First-principles data

When Gd2O3 (Ia-3) is measured, the formation enthalpy is -1819.6 kJ/mol (298.15 K).
Task: estimate the PBEsol result for hexagonal gadolinia [No. 164].
Answer: formation energy from the elements -3.52 eV/atom

Task: estimate the rev-vdW-DF2 result for HgI [F-43m].
Answer: average DOS within approximately ±0.2 eV of the Fermi level 0.829 states/eV per atom, mean Fermi velocity ⟨vF⟩ 3.594 10⁵ m/s and relative total energy (I4/mmm phase taken as zero) 330.3 meV per atom

In the lab, unstrained GaAs (F-43m) shows a band gap of 1.43 eV (bulk).
Task: estimate the GW (G0W0@PBE) result for cubic gallium arsenide (-0.75% biaxial strain in the (110) plane).
Answer: calculated direct band gap 1.013 eV

Q: What does LDA give for Zn₈S₇Se [No. 156]?
A: The cell volume per atom is 18.9 Å³ per atom.

Task: estimate the WC result for Al₃As₂Sb [No. 156] (-0.5% biaxial strain in the (0001) plane).
Answer: conduction-band effective mass 0.19 m_0

Task: estimate the vdW-DF result for La2YTi3O9 [P-3m1] (at 6 GPa).
Answer: average DOS within approximately ±0.4 eV of the Fermi level 0.418 states/eV per atom

Q: What does SevenNet-0+D3(BJ) (machine-learned potential) give for Sc6GaN7 [Immm] (remark: without LO-TO splitting)?
A: The highest-frequency Γ mode without LO–TO splitting is 686 cm^-1.

Task: estimate the LDA result for a free-standing 2D crystal of HfReS₂Se₂.
Answer: average DOS within approximately ±0.2 eV of the Fermi level 0.287 states/eV per atom

Task: estimate the PBE+rVV10L result for Ge3C [P2/m].
Answer: calculated bandgap 0.00 eV

Task: estimate the LDA result for CoNiGeSi [Pm].
Answer: average DOS within approximately ±0.2 eV of the Fermi level 0.369 states/eV per atom

Task: estimate the MACE-MPA-0 (machine-learned potential) result for TiHfCN [No. 160].
Answer: cell volume per atom 11.0 Å³ per atom

Task: estimate the PBEsol result for Pt₃PdGeSi₃ [No. 6] (at 5 GPa).
Answer: unit-cell parameter a 5.564 Å, lattice parameter b 3.572 Å, lattice constant c 5.933 Å, density ρ 11.95 g/cm^3, average nearest-neighbor distance 2.422 Å and Pd-site bond length averaged over the 10 nearest neighbours 2.648 Å

Q: What does PBEsol give for barium aluminum tantalate [No. 123] (+5.4% shear strain between [100] and [001])?
A: The energy difference ΔE with respect to the unstrained lattice is 15.05 meV per atom and the τ_shear is 6.997 GPa.

Q: What does PBEsol give for InPGe [No. 194]?
A: The density ρ is 5.795 g/cm^3, the average nearest-neighbor distance is 2.733 Å, the unit-cell parameter a is 4.370 Å, the lattice constant c is 7.568 Å and the P-site bond length averaged over the 3 nearest neighbours is 2.523 Å.

Q: What does PBE give for MnFeSe₂ [No. 164] (-2.4% uniaxial strain along [0001], other dimensions held)?
A: The average nearest-neighbor distance is 2.501 Å, the minimum first-shell distance around Mn is 2.584 Å and the longest center-to-vertex distance in the Mn coordination polyhedron is 2.633 Å.

Q: What does optB88-vdW give for YScAl₂N₄ [No. 10] (-1% biaxial strain in the (001) plane)?
A: The energy difference ΔE with respect to the unstrained lattice is 3.414 meV per atom and the average in-plane stress (σxx + σyy)/2 (tensile > 0) is -5.172 GPa.